Computed values

* (0001) CoNi$_{2}$Al$_{4}$ surface in R-3m, #166, slab thickness = 19.4 Å: PBEsol DOS near E$_{F}$ (about ±0.2 eV) 0.225 states/eV per atom
* (001) V$_{2}$NiSi$_{2}$ surface in C2/m, #12, slab thickness = 15.2 Å: PBEsol DOS near E$_{F}$ (about ±0.2 eV) 0.774 states/eV per atom
* NbRu5Al4 in P4/mmm: r2SCAN DOS near E$_{F}$ (about ±0.2 eV) 0.571 states/eV per atom
* (010) AgGa$_{4}$Al$_{3}$ surface in C2/m, #12, slab thickness = 4.3 Å: r2SCAN+SOC (remark: doubtful) DOS near E$_{F}$ (about ±0.2 eV) 0.375 states/eV per atom
* NbCrP in P-62m, (10-10) surface, 22.1 Å film: PBEsol DOS near E$_{F}$ (about ±0.2 eV) 0.780 states/eV per atom, electron spin polarization in an energy window around E$_{F}$ -3.67 %, largest atomic spin magnetic moment 0.717 μB
* Y$_{5}$CuGa$_{4}$ in P4/mmm, #123: r2SCAN DOS near E$_{F}$ (about ±0.2 eV) 0.571 states/eV per atom
* (101) Au$_{2}$SiTe$_{4}$ surface in I-42m, #121, slab thickness = 15.6 Å: HISS DOS near E$_{F}$ (about ±0.2 eV) 0.471 states/eV per atom
* (10-11) TiPt$_{2}$Al$_{4}$ surface in R-3m, #166, slab thickness = 10.9 Å: r2SCAN DOS near E$_{F}$ (about ±0.2 eV) 0.424 states/eV per atom, electron spin polarization in an energy window around E$_{F}$ 17.54 %, largest atomic spin magnetic moment 0.877 μB
* (001) Ti$_{5}$Nb$_{2}$ surface in C2/c, #15, slab thickness = 5.4 Å: PBEsol (remark: doubtful: the cells may differ in a second way, such as a distortion that only some of them made, so their differences needn't come from the stated change) DOS near E$_{F}$ (about ±0.2 eV) 1.437 states/eV per atom
* Sc4PtCu2Al in R-3m, (11-20) surface, 6.9 Å film: PBEsol DOS near E$_{F}$ (about ±0.2 eV) 0.933 states/eV per atom
* MgYAl in P-62m, #189: HSE06 DOS near E$_{F}$ (about ±0.2 eV) 0.158 states/eV per atom
* Pt2Au3Ag2 in C2/m, (001) surface, 17.0 Å film: optB88-vdW DOS near E$_{F}$ (about ±0.2 eV) 0.479 states/eV per atom
* Nb4V2Mo3 in P-3m1, (0001) surface, 16.3 Å film: MS-B86bl DOS near E$_{F}$ (about ±0.2 eV) 0.906 states/eV per atom
* YZn2Sn2 in Cmcm, (001) surface, 4.3 Å film: r2SCAN (remark: doubtful) DOS near E$_{F}$ (about ±0.2 eV) 0.624 states/eV per atom
* (11-20) BaInTeO$_{6}$ surface in P312, #149, slab thickness = 5.5 Å: PBEsol DOS near E$_{F}$ (about ±0.2 eV) 1.276 states/eV per atom
* (110) TaMo$_{2}$ surface in P4/mmm, #123, slab thickness = 9.0 Å: HISS (remark: doubtful) DOS near E$_{F}$ (about ±0.2 eV) 0.530 states/eV per atom
* (11-20) Ru$_{2}$PtAg surface in R3m, #160, slab thickness = 5.4 Å: PBEsol DOS near E$_{F}$ (about ±0.2 eV) 1.214 states/eV per atom
* (110) B19 WIr surface, slab thickness = 8.2 Å: vdW-DF-C09 DOS near E$_{F}$ (about ±0.2 eV) 0.850 states/eV per atom
* Au$_{3}$In, (001) film, around 10 Å in thickness: BEEF-vdW (remark: doubtful) DOS near E$_{F}$ (about ±0.2 eV) 0.347 states/eV per atom
* HfNb$_{2}$MoC$_{4}$ in C2/m, #12: BEEF-vdW DOS near E$_{F}$ (about ±0.2 eV) 0.436 states/eV per atom
* Pd$_{2}$CuAl in I4/mmm, #139: r2SCAN+D3(BJ)-ATM DOS near E$_{F}$ (about ±0.2 eV) 0.230 states/eV per atom, mean Fermi velocity ⟨v$_{F}$⟩ 10.37 10⁵ m/s
* (110) orthorhombic CV$_{2}$ surface, slab thickness = 7.1 Å: LDA DOS near E$_{F}$ (about ±0.2 eV) 0.941 states/eV per atom
* ZrNbNiP in P21/m, (010) surface, 7.1 Å film: HSE06 DOS near E$_{F}$ (about ±0.2 eV) 0.658 states/eV per atom
* Zr2TiGe2 in P4/mbm: PBEsol DOS near E$_{F}$ (about ±0.2 eV) 0.996 states/eV per atom, Voigt–Reuss–Hill shear modulus 88.88 GPa, Hill-averaged Young's modulus 219.8 GPa, elastic stiffness constant C$_{11}$ 248.9 GPa, elastic stiffness constant C$_{12}$ 79.47 GPa, elastic stiffness constant C$_{13}$ 95.97 GPa
* (001) B31 RhGe surface, slab thickness = 12.9 Å: r2SCAN DOS near E$_{F}$ (about ±0.2 eV) 0.432 states/eV per atom
* (101) CaFe$_{2}$Si$_{2}$ surface in I4/mmm, #139, slab thickness = 10.8 Å: HSE06 DOS near E$_{F}$ (about ±0.2 eV) 0.264 states/eV per atom, electron spin polarization in an energy window around E$_{F}$ 44.07 %, largest atomic spin magnetic moment 2.659 μB
* Co$_{3}$AuSn$_{2}$ in P-3m1, #164: r2SCAN DOS near E$_{F}$ (about ±0.2 eV) 0.469 states/eV per atom, electron spin polarization in an energy window around E$_{F}$ -31.78 %, largest atomic spin magnetic moment 1.251 μB
* WSnS4 in Cm, sheet, 3 layers: rVV10 DOS near E$_{F}$ (about ±0.2 eV) 0.344 states/eV per atom
* (010) Pd$_{4}$Au$_{3}$Sn$_{2}$ surface in C2/m, #12, slab thickness = 6.2 Å: HSE06 (remark: doubtful) DOS near E$_{F}$ (about ±0.2 eV) 0.244 states/eV per atom
* Ti4C2AsP in P-6m2, (11-20) surface, 6.3 Å film: LDA DOS near E$_{F}$ (about ±0.2 eV) 0.670 states/eV per atom
* (100) CaBe2Ge2-type SrPd$_{2}$Sb$_{2}$ surface, slab thickness = 6.9 Å: PBEsol DOS near E$_{F}$ (about ±0.2 eV) 0.705 states/eV per atom
* Sr2InSn in P21/m, (100) surface, 12.5 Å film: r2SCAN+SOC DOS near E$_{F}$ (about ±0.2 eV) 0.606 states/eV per atom